Formula  Space group  Method  Result
CsVN2  #227  DFT-r2SCAN  per-axis rms displacement of Cs atoms from equilibrium at 298 K 0.116 Å; per-axis rms displacement of V atoms from equilibrium at 298 K 0.063 Å; per-axis rms displacement of N atoms from equilibrium at 298 K 0.103 Å
BaAl2As2O7  #155  DFT-r2SCAN  distance between the nearest aluminum and oxygen atoms 1.69 Å; distance between the nearest arsenic and oxygen atoms 1.78 Å; distance between the nearest barium and oxygen atoms 2.80 Å